Within HSE06 on r²SCAN geometries, a Zn atom (bonded to 4 O; to 5 O without the defect; 2.93 Å from the defect) at an O vacancy holding one H (charge -1; as H on metal; the missing O was bonded to 1 In, 1 Ga and 2 Zn; nearest metals Ga at 1.7 Å, Zn at 2.1 Å, In at 2.5 Å, Zn at 2.9 Å and Zn at 3.5 Å) in amorphous In-Ga-Zn oxide (In:Ga:Zn = 4:2:3) (remark: such values missed their lab check; a learned potential made the glass; it may ionize in a larger cell; metals trap two of the electrons, and in HSE06 such forms are almost never as stable as charge +1; the sign means little, as η is near 1) is found to have a ⁶⁷Zn quadrupolar coupling constant C_Q of -20.9 MHz.

A Zn atom (bonded to 5 O; 3.07 Å from the defect) at interstitial H (charge +1; as a hydroxyl; nearest metals Zn at 2.3 Å, In at 2.5 Å, Zn at 2.6 Å, Ga at 2.6 Å and Zn at 2.8 Å) in a-InGaZnO4 was studied in HSE06 on r²SCAN geometries (remark: such values missed their lab check; a learned potential made the glass; the sign means little, as η is near 1), where its ⁶⁷Zn quadrupolar coupling constant C_Q equals -17.5 MHz.

Within HSE06 on r²SCAN geometries, a Zn atom (bonded to 3 O; to 4 O without the defect; 1.91 Å from the defect) at an O vacancy (charge 0; the missing O was bonded to 4 Zn; nearest metals Zn at 1.5 Å, Zn at 1.8 Å, Zn at 1.9 Å, Zn at 2.8 Å and Zn at 3.3 Å) in amorphous phase of In-Ga-Zn-O with 1:1:4 cation stoichiometry (remark: such values missed their lab check; a learned potential made the glass) is found to have a ⁶⁷Zn quadrupolar coupling constant C_Q of 17.1 MHz.

Within LAK on r²SCAN geometries, a Zn atom (bonded to 4 O; 2.94 Å from the defect) at interstitial H (charge -1; as H on metal; nearest metals Zn at 1.7 Å, In at 1.9 Å, Zn at 2.3 Å, Zn at 2.9 Å and Ga at 3.1 Å) in amorphous phase of In-Ga-Zn-O with 1:1:2 cation stoichiometry (remark: such values missed their lab check; a learned potential made the glass; usually not the lowest form at this charge; includes a lasting rearrangement of the glass) is found to have a ⁶⁷Zn quadrupolar coupling constant C_Q of 29.0 MHz.

A Zn atom (bonded to 4 O; 3.95 Å from the defect) at an O vacancy holding one H (charge +1; as H on metal; the missing O was bonded to 3 In and 1 Zn; nearest metals In at 2.0 Å, In at 2.3 Å, In at 2.5 Å, Zn at 2.6 Å and Zn at 2.6 Å) in a-InZnO (In:Zn = 1:1) was studied in r2SCAN (remark: such values missed their lab check; a learned potential made the glass), where its ⁶⁷Zn quadrupolar coupling constant C_Q equals 33.0 MHz and its electric-field-gradient (EFG) asymmetry η equals 0.20.

A Zn atom (bonded to 4 O at 1.92 to 1.98 Å) in amorphous phase of In-Ga-Zn-O with 2:1:3 cation stoichiometry (quenched structure 2, no defects) was studied in HSE06 on r²SCAN geometries (remark: such values missed their lab check; a learned potential made the glass), where its ⁶⁷Zn quadrupolar coupling constant C_Q equals -11.7 MHz.

A Zn atom (bonded to 4 O; 3.73 Å from the defect) at an O vacancy holding one H (charge +1; as H on metal; the missing O was bonded to 3 In and 1 Ga; nearest metals Ga at 1.8 Å, In at 2.4 Å, In at 2.5 Å, In at 2.5 Å and Ga at 3.6 Å) in amorphous phase of In-Ga-Zn-O with 2:1:2 cation stoichiometry was studied in HSE06 on r²SCAN geometries (remark: such values missed their lab check; a learned potential made the glass), where its ⁶⁷Zn quadrupolar coupling constant C_Q equals 18.8 MHz.

Within r2SCAN, a Zn atom (bonded to 4 O; 2.51 Å from the defect) at interstitial H (charge +1; as a hydroxyl; nearest metals Zn at 2.5 Å, In at 2.6 Å, In at 2.7 Å, In at 3.1 Å and Ga at 3.2 Å) in amorphous In-Ga-Zn oxide (In:Ga:Zn = 5:1:6) (remark: such values missed their lab check; a learned potential made the glass) is found to have a ⁶⁷Zn quadrupolar coupling constant C_Q of 26.6 MHz and an electric-field-gradient (EFG) asymmetry η of 0.75.

Within LAK on r²SCAN geometries, a Zn atom (bonded to 4 O; 3.67 Å from the defect) at interstitial H (charge -1; as H on metal; nearest metals In at 1.9 Å, In at 1.9 Å, In at 3.0 Å, In at 3.1 Å and In at 3.4 Å) in a-InZnO (In:Zn = 2:1) (remark: such values missed their lab check; a learned potential made the glass; the structure isn't a minimum in HSE06; usually not the lowest form at this charge) is found to have a ⁶⁷Zn quadrupolar coupling constant C_Q of 22.7 MHz.

Within LAK on r²SCAN geometries, a Zn atom (bonded to 5 O at 1.90 to 2.40 Å) in amorphous phase of In-Ga-Zn-O with 3:1:1 cation stoichiometry (quenched structure 4, no defects) (remark: such values missed their lab check; a learned potential made the glass) is found to have a ⁶⁷Zn quadrupolar coupling constant C_Q of 19.6 MHz.

Within HSE06 on r²SCAN geometries, a Zn atom (bonded to 4 O; 3.39 Å from the defect) at an O vacancy (charge 0; the missing O was bonded to 1 Ga and 2 Zn; nearest metals Ga at 1.6 Å, Zn at 1.7 Å, Zn at 1.7 Å, Zn at 3.0 Å and Zn at 3.2 Å) in amorphous phase of In-Ga-Zn-O with 5:1:3 cation stoichiometry (remark: such values missed their lab check; a learned potential made the glass) is found to have a ⁶⁷Zn quadrupolar coupling constant C_Q of 13.8 MHz.

A Zn atom (bonded to 5 O; 2.73 Å from the defect) at an O vacancy holding one H (charge -1; as H on metal; the missing O was bonded to 1 In and 3 Ga; nearest metals Ga at 1.8 Å, Ga at 2.2 Å, In at 2.2 Å, Ga at 2.4 Å and Ga at 3.0 Å) in amorphous In-Ga-Zn oxide (In:Ga:Zn = 1:3:2) was studied in LAK on r²SCAN geometries (remark: such values missed their lab check; a learned potential made the glass; metals trap two of the electrons, and in HSE06 such forms are almost never as stable as charge +1; includes a lasting rearrangement of the glass), where its ⁶⁷Zn quadrupolar coupling constant C_Q equals -20.7 MHz.

Within r²SCAN with semicore states, a Zn atom (bonded to 4 O at 1.89 to 2.07 Å) (the lower in coupling of 2 such) in amorphous phase of In-Ga-Zn-O with 2:1:1 cation stoichiometry (quenched structure 7, no defects) (remark: such values missed their lab check; a learned potential made the glass) is found to have a ⁶⁷Zn quadrupolar coupling constant C_Q of 24.1 MHz.

A Zn atom (bonded to 4 O; 3.12 Å from the defect) at interstitial H (charge -1; as H on metal; nearest metals Zn at 1.8 Å, In at 1.9 Å, In at 2.8 Å, Zn at 3.1 Å and Ga at 3.3 Å) in amorphous phase of In-Ga-Zn-O with 3:1:2 cation stoichiometry was studied in r2SCAN (remark: such values missed their lab check; a learned potential made the glass; usually not the lowest form at this charge), where its ⁶⁷Zn quadrupolar coupling constant C_Q equals -15.5 MHz and its electric-field-gradient (EFG) asymmetry η equals 0.64.

Within LAK on r²SCAN geometries, a Zn atom (bonded to 4 O at 1.92 to 2.07 Å) in a-InZnO (In:Zn = 1:3) (quenched structure 2, no defects) (remark: such values missed their lab check; a learned potential made the glass) is found to have a ⁶⁷Zn quadrupolar coupling constant C_Q of -18.8 MHz.

A Zn atom (bonded to 4 O; 3.98 Å from the defect) at an O vacancy (charge 0; the missing O was bonded to 3 In; nearest metals In at 1.8 Å, In at 2.0 Å, In at 2.6 Å, Ga at 3.4 Å and Ga at 4.0 Å) in amorphous phase of In-Ga-Zn-O with 1:2:1 cation stoichiometry was studied in HSE06 on r²SCAN geometries (remark: such values missed their lab check; a learned potential made the glass; includes a lasting rearrangement of the glass), where its ⁶⁷Zn quadrupolar coupling constant C_Q equals -25.7 MHz.